Calculated properties

DFT-r2SCAN predicts that the (11-20) surface of MgZn2N2 [P-3m1] (5.0 Å film) has a surface energy of 1.94 J/m2. DFT-r2SCAN gives a (101)-oriented CuInSn surface [P4<sub>2</sub>/mmc] (7.3 Å slab) a surface energy of 0.64 J/m2. r2SCAN+SOC predicts that a (100)-oriented BaMgPt<sub>2</sub>Al surface [I-4m2] (8.6 Å slab) (remark: doubtful: it includes the strain energy of another functional's geometry) has a surface energy of 0.98 J/m2. rSCAN predicts that a (101)-oriented BaPbCl<sub>4</sub> surface [P4/mmm] (16.3 Å slab) (remark: doubtful: it includes the strain energy of another functional's geometry) has a surface energy of 0.19 J/m2. DFT-HSE06 predicts that the (101) surface of Sc5PdGa4 [P4/mmm] (13.0 Å film) (remark: doubtful: it includes the strain energy of another functional's geometry) has a surface energy of 1.53 J/m2. DFT-r2SCAN gives a (110)-oriented Mg<sub>4</sub>Pt<sub>5</sub>Cu surface [P4/mmm] (8.3 Å slab) a surface energy of 1.63 J/m2. DFT-HSE06 gives the (001) surface of Ti2NbGe6 [C222] (20.2 Å film) (remark: doubtful: it includes the strain energy of another functional's geometry) a surface energy of 1.82 J/m2. DFT-PBEsol predicts that a (100)-oriented Rh<sub>2</sub>PtIn surface [I4/mmm] (8.0 Å slab) has a surface energy of 1.88 J/m2.